Simulation summary

With MACE-MPA-0 (machine-learned potential), we obtain for Pb₂CdSnSe₄ (R3m, no. 160) (+0.8% uniaxial strain along [0001]) an energy relative to the unstrained structure of 0.224 meV per atom and a σ_uniaxial (tensile > 0) of 0.326 GPa. Calculations on Ga₂At₃ (I4₁/amd, no. 141) (-0.75% biaxial strain in the (110) plane) with PET-MAD-S 1.6 (machine-learned potential) yield an energy relative to the unstrained structure of 0.373 meV per atom and a direction-averaged in-plane stress σip (positive for tension) of -0.208 GPa. With PET-MAD-S 1.6 (machine-learned potential), we obtain for Ni₃Sn (I4/mmm, no. 139) (-2% biaxial strain in the (110) plane) an energy relative to the unstrained structure of 8.681 meV per atom and a direction-averaged in-plane stress σip (positive for tension) of -5.511 GPa. Calculations on Sr₂AlAsO₆ (Fm3̄m, no. 225) (+1% uniaxial strain along [111]) with GGA-PBEsol yield an energy relative to the unstrained structure of 1.131 meV per atom and a σ_uniaxial (tensile > 0) of 3.598 GPa. Calculations on Ga₃P₂As (P3m1, no. 156) (+3% biaxial strain in the (0001) plane) with MACE-MPA-0+D3(BJ) (machine-learned potential) yield an energy relative to the unstrained structure of 19.31 meV per atom and a direction-averaged in-plane stress σip (positive for tension) of 4.690 GPa. Calculations on CuZn3Te4 (P-43m) (+2% biaxial strain in the (110) plane) with HSE yield an energy relative to the unstrained structure of 4.178 meV per atom and a direction-averaged in-plane stress σip (positive for tension) of 1.062 GPa. Calculations on KLaS2 (R-3m) (-1.5% uniaxial strain along [1-100]) with PBEsol+D3 yield an energy relative to the unstrained structure of 1.295 meV per atom and a σ_uniaxial (tensile > 0) of -0.985 GPa. With PBEsol+D3(BJ), we obtain for tetragonal BaO2 (I4/mmm) (-0.75% uniaxial strain along [110]) an energy relative to the unstrained structure of 0.516 meV per atom and a σ_uniaxial (tensile > 0) of -1.232 GPa. With vdW-DF2, we obtain for AcSBr (P4/nmm, no. 129) (-1.2% uniaxial strain along [001]) an energy relative to the unstrained structure of 1.136 meV per atom and a σ_uniaxial (tensile > 0) of -0.837 GPa. With GGA-PBEsol, we obtain for LiZrRhSn (F4̄3m, no. 216) (-0.75% biaxial strain in the (001) plane) an energy relative to the unstrained structure of 1.223 meV per atom and a direction-averaged in-plane stress σip (positive for tension) of -1.514 GPa. With GFN1-xTB (tight binding), we obtain for Cu₇Ge (Fm3̄m, no. 225) (+1.5% shear strain between [110] and [001]) an energy relative to the unstrained structure of 0.290 meV per atom and a τ_shear of 0.392 GPa. With MACE-MPA-0 (machine-learned potential), we obtain for Sc₂PbTiO₆ (R3, no. 146) (+3.6% biaxial strain in the (0001) plane) an energy relative to the unstrained structure of 28.20 meV per atom and a direction-averaged in-plane stress σip (positive for tension) of 9.497 GPa. Calculations on Cr3Si-type Nb₃Sb (+1.2% biaxial strain in the (110) plane) with PET-MAD-S 1.6 (machine-learned potential) yield an energy relative to the unstrained structure of 4.753 meV per atom and a direction-averaged in-plane stress σip (positive for tension) of 3.323 GPa. Calculations on GaAl₂N₃ (P3m1, no. 156) (-2% uniaxial strain along [0001]) with r²SCAN yield an energy relative to the unstrained structure of 5.896 meV per atom and a σ_uniaxial (tensile > 0) of -8.623 GPa. With r²SCAN, we obtain for HgGa4Sb4Te (R3m) (-2% uniaxial strain along [11-20]) an energy relative to the unstrained structure of 2.937 meV per atom and a σ_uniaxial (tensile > 0) of -1.591 GPa. Calculations on CaPdF₆ (Fm3̄m, no. 225) (+1% biaxial strain in the (111) plane) with DFT-LDA yield an energy relative to the unstrained structure of 0.369 meV per atom and a direction-averaged in-plane stress σip (positive for tension) of 0.379 GPa. Calculations on clausthalite (PbSe) (+1.5% shear strain between [110] and [001]) with GGA-PBEsol yield an energy relative to the unstrained structure of 0.347 meV per atom and a τ_shear of 0.263 GPa. Calculations on BeO (P4₂/mnm, no. 136) (-1.2% biaxial strain in the (001) plane) with PET-OMat-S+D3(BJ) (machine-learned potential) yield an energy relative to the unstrained structure of 2.619 meV per atom and a direction-averaged in-plane stress σip (positive for tension) of -4.888 GPa. Calculations on InGa3PSb2As (Pmm2) (-3% uniaxial strain along [001]) with r²SCAN yield an energy relative to the unstrained structure of 4.978 meV per atom and a σ_uniaxial (tensile > 0) of -1.944 GPa. Calculations on LiIn₂SbTe₂ (I4̄m2, no. 119) (-1.5% biaxial strain in the (110) plane) with PET-OMAD-S (machine-learned potential) yield an energy relative to the unstrained structure of 1.810 meV per atom and a direction-averaged in-plane stress σip (positive for tension) of -0.572 GPa. Calculations on wurtzite CdS (-2% uniaxial strain along [0001]) with MACE-MPA-0 (machine-learned potential) yield an energy relative to the unstrained structure of 2.120 meV per atom and a σ_uniaxial (tensile > 0) of -1.249 GPa. Calculations on ordered In₀.₈Ga₀.₂Sb (Imm2, no. 44) (+1.2% biaxial strain in the (001) plane) with GGA-PBEsol yield an energy relative to the unstrained structure of 1.691 meV per atom and a direction-averaged in-plane stress σip (positive for tension) of 0.690 GPa. Calculations on CrMo₃Ru₂ (R3̄m, no. 166) (+2.4% biaxial strain in the (11-20) plane, other dimensions held) with TM yield an energy relative to the unstrained structure of 29.65 meV per atom and a direction-averaged in-plane stress σip (positive for tension) of 13.14 GPa. With PET-OMAD-S (machine-learned potential), we obtain for Ni₃In₂Se₂ (R3̄m, no. 166) (-1.5% biaxial strain in the (11-20) plane) an energy relative to the unstrained structure of 3.254 meV per atom and a direction-averaged in-plane stress σip (positive for tension) of -2.170 GPa. With r²SCAN, we obtain for ordered In₁.₅Ga₀.₅NAs (Cm, no. 8) (-0.5% biaxial strain in the (010) plane) an energy relative to the unstrained structure of 0.571 meV per atom and a direction-averaged in-plane stress σip (positive for tension) of -0.926 GPa. With GFN1-xTB (tight binding), we obtain for TiSi₃C₄ (Amm2, no. 38) (-1% biaxial strain in the (001) plane) an energy relative to the unstrained structure of 2.055 meV per atom and a direction-averaged in-plane stress σip (positive for tension) of -2.924 GPa. Calculations on NiSnO₃ (R3̄, no. 148) (-2.25% uniaxial strain along [11-20], other dimensions held) with rigid-ion Morse (force field) yield an energy relative to the unstrained structure of 5.499 meV per atom and a σ_uniaxial (tensile > 0) of -7.052 GPa. With GGA-PBEsol, we obtain for Al₃NP₂ (P4̄m2, no. 115) (+3% uniaxial strain along [001], other dimensions held) an energy relative to the unstrained structure of 5.869 meV per atom and a σ_uniaxial (tensile > 0) of 3.872 GPa. Calculations on MgSe₂ (R3̄m, no. 166) (+3.6% biaxial strain in the (0001) plane) with r²SCAN yield an energy relative to the unstrained structure of 17.90 meV per atom and a direction-averaged in-plane stress σip (positive for tension) of 3.020 GPa. Calculations on ordered Mg₀.₇₅Zn₀.₂₅O (P4/nmm, no. 129) (-1.5% biaxial strain in the (001) plane) with rigid-ion Morse (force field) yield an energy relative to the unstrained structure of 4.665 meV per atom and a direction-averaged in-plane stress σip (positive for tension) of -5.507 GPa. Calculations on SrMgAl4 (P6/mmm) (-1% uniaxial strain along [11-20]) with GGA-PBEsol (remark: doubtful: the k-mesh, or the interpolation on it, may be too coarse) yield an energy relative to the unstrained structure of -0.090 meV per atom and a σ_uniaxial (tensile > 0) of 0.215 GPa. With PBEsol0, we obtain for spinel TiS₂ (-0.75% biaxial strain in the (110) plane) an energy relative to the unstrained structure of 1.046 meV per atom and a direction-averaged in-plane stress σip (positive for tension) of -1.123 GPa.